In4YSrO8 (R3m, no. 160) by DFT-r2SCAN => lightness in the CIE L*a*b* color space 27, a* 14, CIELAB b* -11, CIELAB chroma C* 18
Bi2Ti3HfAs2 (P3m1, no. 156) by DFT-r2SCAN => lightness in the CIE L*a*b* color space 75, a* 1, CIELAB b* -5, CIELAB chroma C* 5
Bi3PbIn4 (I4/mcm, no. 140) by r²SCAN+rVV10 => lightness in the CIE L*a*b* color space 92, a* -1, CIELAB b* 1, CIELAB chroma C* 1
Sn3CuSr (Cmcm, no. 63) by DFT-r2SCAN => lightness in the CIE L*a*b* color space 82, a* -1, CIELAB b* 6, CIELAB chroma C* 6